{"formula": "ZrSnS2Te2", "sg": "Pm", "case": "sheet, 2 layers", "xc": "LDA", "density of states within about 0.2 eV of the Fermi energy [states/eV per atom]": 0.259}
{"formula": "trigonal Hf2ZrS4Se2", "sg": "P3m1", "case": "Se-site Te (TeSe) (next to 3 Hf), 1 out of 8", "xc": "optB88-vdW", "substitution energy [eV]": 0.79}
{"formula": "trigonal Co3PdNi2 (11-20) surface", "sg": "P3m1", "case": "thickness t = 7.6 Å", "xc": "r2SCAN", "magnetic moment [Bohr magnetons per atom]": 1.26}
{"formula": "Zr4NbC4", "case": "film with its surfaces parallel to the (001) planes, about 9 Å thick, orientation given in the ordered crystal's axes, with boron in place of the outermost carbon", "xc": "HSEsol", "remark": "doubtful: this k-mesh is coarse for a metal", "WF [eV]": 4.43}
{"formula": "orthorhombic Rb2CuAuI4Br2", "sg": "Fmmm", "xc": "HSE06", "calculated electronic band gap [eV]": 1.40}
{"formula": "monoclinic AuAlS2 (001) surface", "sg": "C2/c", "case": "thickness t = 8.8 Å", "xc": "HSE12s", "E_vac − E_CBM [eV]": 3.47}
{"formula": "orthorhombic Al2Se3 (110) surface", "sg": "Imm2", "case": "thickness t = 18.1 Å", "xc": "r2SCAN", "E_vac − E_CBM [eV]": 3.91}
{"formula": "tetragonal MnFe3Ni2", "sg": "P4mm", "case": "Ni-site Pt (PtNi) (next to 6 Fe, 4 Mn and 4 Ni), 25% Pt doping", "xc": "HSE06", "density of states within about 0.4 eV of the Fermi energy [states/eV per atom]": 0.356, "degree of spin polarisation around EF [%]": -36.29, "M_tot per cell [Bohr magnetons]": 29.29, "largest single-site spin moment (m_max) [Bohr magnetons]": 3.797}
{"formula": "monoclinic KEuPdO3 (100) surface", "sg": "C2/m", "case": "thickness t = 12.6 Å", "xc": "HISS", "remark": "doubtful: it includes the strain energy of another functional's geometry", "surface energy γ [J/m2]": 0.70}
{"formula": "cubic TaMn4Ga", "sg": "F-43m", "xc": "r2SCAN", "cell length a [Å]": 6.712}
{"formula": "InGaAl2N4", "sg": "I-42m", "case": "neutral Ga-on-N antisite, 40-atom cell", "xc": "HSE06", "calculated widest gap in the density of states around EF [eV]": 1.608, "calculated HOMO-LUMO gap [eV]": 1.214}
{"formula": "cubic MgZrPtPd", "sg": "F-43m", "case": "Mg-site In (InMg), 1 out of 8", "xc": "PET-OMat-S (machine-learned potential)", "substitution energy [eV]": 0.34}
{"formula": "orthorhombic Hg3STe2 (100) surface", "sg": "Cmc2_1", "case": "thickness t = 6.7 Å", "xc": "PBEsol", "calculated electronic band gap [eV]": 1.15}
{"formula": "YNi2GeP", "sg": "I4mm", "case": "As substituting for Ge, 1 in 5", "xc": "TASK", "density of states within about 0.4 eV of the Fermi energy [states/eV per atom]": 0.434}
{"formula": "ZrTe3", "case": "neutral missing Zr atom (VZr) in a sheet, 32-atom host supercell", "xc": "r2SCAN", "geometric thickness (center to center of the outermost atoms) [Å]": 7.203, "mean outward relaxation of the nearest neighbours around the defect [Å]": -0.108, "maximum change in position of a host atom [Å]": 1.708}
{"formula": "rhombohedral Mn2FeCo", "sg": "R3m", "xc": "MACE-MPA-0 (machine-learned potential)", "GH [GPa]": 77.17, "E_VRH [GPa]": 198.3, "second-order elastic constant C11 [GPa]": 291.1, "second-order elastic constant C12 [GPa]": 99.04, "second-order elastic constant C13 [GPa]": 63.57, "second-order elastic constant C33 [GPa]": 347.1}
{"formula": "MgHgTe2", "sg": "P3m1", "case": "(11-20) surface, 4.6 Å film", "xc": "HSE06", "E_vac − E_CBM [eV]": 3.17}
{"formula": "Mo2S3Te", "sg": "P2/m", "xc": "r²SCAN+D3(BJ)", "calculated direct gap Eg,dir [eV]": 1.313}
{"formula": "monoclinic ScBi3S6", "sg": "P2_1/m", "xc": "PBEsol", "electron effective mass m* [m_e]": 0.40}
{"formula": "tetragonal CaRhSb2 (101) surface", "sg": "P4/nmm", "case": "thickness t = 7.9 Å", "xc": "HSE06", "WF [eV]": 4.30}
{"formula": "K2NiF4-type K2CoF4 (001) surface", "case": "thickness t = 6.5 Å", "xc": "LDA", "magnetic moment [Bohr magnetons per atom]": 0.43}
{"formula": "TiCoNiCu", "case": "film with its surfaces parallel to the (110) planes, approximately 8 Å thick, with Mo on the outermost Cu sites", "xc": "r2SCAN", "remark": "doubtful: the cells may be in different spin or electronic states, so their differences needn't come from the stated change", "WF [eV]": 4.29}
{"formula": "NaCl-type ScS", "case": "Sc-site Mg (MgSc), 1 out of 16", "xc": "vdW-DF3-opt2", "density of states within about 0.4 eV of the Fermi energy [states/eV per atom]": 0.502}
{"formula": "monoclinic Ni4Au", "sg": "C2/m", "xc": "BLYP", "magnetic moment [Bohr magnetons per atom]": 0.43}
{"formula": "monoclinic ordered SnS1.2Se0.8", "sg": "Cm", "case": "Sn-site In (InSn) (next to 6 S), 1 out of 10", "xc": "optB86b-vdW", "remark": "doubtful: it includes the strain energy of another functional's geometry", "substitution energy [eV]": 0.60}
{"formula": "orthorhombic NiSO4", "sg": "Cmcm", "case": "neutral S self-interstitial (S_i), 48-atom host supercell", "xc": "DD-PBE0", "remark": "not the ground state", "calculated widest gap in the density of states around EF [eV]": 3.843, "calculated HOMO-LUMO gap [eV]": 3.843, "M_tot per cell [Bohr magnetons]": 16, "largest single-site spin moment (m_max) [Bohr magnetons]": 1.770}
{"formula": "monoclinic HfZr2Ir2Cu", "sg": "C2/m", "xc": "SevenNet-0 (machine-learned potential)", "remark": "doubtful: it relaxed to a cell whose proportions differ from the given one's by over 8%", "atomic volume [Å^3/atom]": 17.9}
{"formula": "tetragonal YMn2GeSi (100) surface", "sg": "I4mm", "case": "thickness t = 3.9 Å", "xc": "HSE06", "calculated electronic band gap [eV]": 0.00}
{"formula": "hexagonal SrCuGe", "sg": "P6_3/mmc", "case": "neutral Ge-on-Cu antisite defect (GeCu), 24-atom host supercell", "xc": "r2SCAN", "mean outward relaxation of the nearest neighbours around the defect [Å]": 0.051, "maximum change in position of a host atom [Å]": 0.060}
{"formula": "tetragonal ordered Ca2Cu3Al0.5In0.5Sn4", "sg": "I-42m", "xc": "r2SCAN", "E_form [eV atom⁻¹]": -0.33}
{"formula": "NaYTl2Cl6", "sg": "R-3", "case": "neutral Tl-on-Y antisite, 40-atom cell, from the pure elements", "xc": "PBEsol", "E_f [eV]": 6.57}
{"formula": "hexagonal CuTiGe (11-20) surface", "sg": "P6_3mc", "case": "thickness t = 4.1 Å", "xc": "WC", "WF [eV]": 4.24}